1. Ac2AsH2Cl in P-3m1: r2SCAN meta-GGA hole effective mass in the ab plane 0.41 mₑ, effective hole mass along the crystallographic c axis 12 mₑ
2. Mg3CaBr8 in R-3m: r2SCAN+rVV10 hole effective mass in the ab plane 4.0 mₑ, effective hole mass along the crystallographic c axis 0.58 mₑ